Calculated properties

We ran LDA on a (010) slab of Cd₂PbSe₃ in C2/c (6.2 Å film) and found that its EA is 4.2 eV.
When Au on the Ag site in Ag₂CaZn₂ in I4/mmm (1 in 10) is calculated with rMS-RPBEl, the near-Fermi-level density of states (DOS, window half-width ≈ 0.4 eV) is 0.415 states/eV per atom.
We ran HSE06 on AlCSc₂Zr in P4/mmm and found that its near-Fermi-level density of states (DOS, window half-width ≈ 0.4 eV) is 0.320 states/eV per atom.
When neutral antisite Au on the La sublattice in Au₃La₂Zn₆ in P31m (33-atom cell) is calculated with WC, the near-Fermi-level density of states (DOS, window half-width ≈ 0.4 eV) is 0.512 states/eV per atom.
We ran r²SCAN on a (101̄0) slab of AuBi₂Sb in R3̄m (6.2 Å film) and found that its vacuum work function is 4.5 eV.
When a (0001) slab of Ga₂Mg in P6₃/mmc (10.2 Å film) is calculated with optB88-vdW, the vacuum work function is 4.4 eV.
We ran PET-OMat-S (machine-learned potential) on neutral interstitial H in InY₂Zn in Fm3̄m (32-atom cell, from the pure elements) and found that its energy of formation is 0.0 eV.
When Cd on the Tl site in Cl₂CsTl in R3m (25% Cd) is calculated with r²SCAN+SOC, the total spin moment m_s of the cell is 0.998 μ_B, the maximum local spin moment is 0.321 μ_B and the magnitude of the largest atomic orbital magnetic moment is 0.002 μ_B.
When a (110) film of AuMgSr₂ (about 8 Å thick (on the ordered crystal's own axes), with Cu for the outermost Au) is calculated with PBEsol (remark: doubtful), the near-Fermi-level density of states (DOS, window half-width ≈ 0.2 eV) is 0.880 states/eV per atom.
We ran HSE06 on a (112̄0) slab of AsCaCu in P6̄m2 (8.1 Å film) and found that its calculated min. direct gap is 0.629 eV.
When GeSi7 in R3m is calculated with r²SCAN, the length of lattice vector a is 3.867 Å and the lattice parameter c is 75.76 Å.
We ran PBEsol on In₃S₂Te₂ in P1̄ and found that its atomic volume is 26 A^3/atom.
When neutral interstitial B in Ir₃Nb₄Rh in Pmmm (32-atom cell, from the pure elements) is calculated with PBEsol, the energy of formation is 0.0 eV.
We ran r²SCAN on Hf substituting for Ti in Ti2NbSn in P4/mmm (1 in 16) and found that its substitution energy E_sub is 0.3 eV.
We ran PBEsol on Co₅FeNi₁₂ in Cmmm and found that its atomic volume is 10 A^3/atom.
When C₈Ge₄Si₃Sn in Fmm2 is calculated with r²SCAN, the ΔH_f is 0.1 eV/atom.
When a (101) slab of Fe₂Pt₃V in P4/mmm (10.5 Å film) is calculated with PBEsol, the near-Fermi-level density of states (DOS, window half-width ≈ 0.2 eV) is 0.936 states/eV per atom, the spin polarization near the Fermi level is -30.05 % and the maximum local spin moment is 3.097 μ_B.
We ran MACE-MPA-0 (machine-learned potential) on As on the Si site in monoclinic Pt₃Si (1 in 8) and found that its substitution energy E_sub is 1.7 eV.
When a (100) slab of As₂CuPtSr in P4/nmm (8.7 Å film) is calculated with HSE06, the vacuum work function is 4.0 eV.
When Nb on the vanadium site in B₆ScV₂ in P6/mmm (1 in 12) is calculated with SevenNet-0 (machine-learned potential), the substitution energy E_sub is -0.3 eV.
We ran r²SCAN on P on the As site (site 2 of 4) in As₆Mn₄S₃ in R3m (1 in 12) and found that its substitution energy E_sub is -0.3 eV.
We ran BEEF-vdW on In on the Si site in AlC₂Nb₄Si in P6̄m2 (1 in 4) and found that its near-Fermi-level density of states (DOS, window half-width ≈ 0.4 eV) is 0.416 states/eV per atom.
We ran rMS-RPBEl on a (110) slab of AuS₄V₂ in Imm2 (15.3 Å film) (remark: doubtful: it includes the strain energy of another functional's geometry) and found that its surface energy is 0.7 J/m2.
When BGaNP in C2/m is calculated with LDA (remark: doubtful: it includes the strain energy of another functional's geometry), the ΔH_f is -0.4 eV/atom.
When CsRb₃S₈Sc₄ in R3m is calculated with MACE-MPA-0 (machine-learned potential), the bulk modulus is 45 GPa.
We ran PBEsol on Ag₄Sc₅Zn in P4/mmm and found that its bulk modulus is 90 GPa.
When AuAg4 in I4/m is calculated with EAM (force field), the bulk modulus is 105 GPa.
We ran rVV10 on Hf₃MnSc₃SeTe in P6̄ and found that its near-Fermi-level density of states (DOS, window half-width ≈ 0.4 eV) is 1.002 states/eV per atom, its spin polarization near the Fermi level is -0.60 %, its largest normal-mode wavenumber at the simulation cell's Brillouin-zone center is 231.6 cm-1, its maximum local spin moment is 0.758 μ_B, its magnetocrystalline anisotropy energy (positive for an easy axis) is -0.029 meV/atom and its magnetocrystalline anisotropy constant K (K > 0 for an easy axis) is -0.225 MJ/m³.
When a neutral Cu vacancy defect in AgCu₂Pd₃ in P4/mmm (24-atom cell, from the pure elements) is calculated with PBEsol, the energy of formation is 1.5 eV.
When W on the Nb site in CuNb₂Ni₉ in P4/mmm (1 in 8) is calculated with r²SCAN, the substitution energy E_sub is 0.9 eV.
When a (110) slab of ordered Cs₀.₈K₀.₂Au in P4/mmm (11.7 Å film) is calculated with r²SCAN, the surface energy is 0.2 J/m2.
We ran PBEsol on Al₂HfIn₂Ti₃ in I4mm and found that its ΔH_f is -0.3 eV/atom.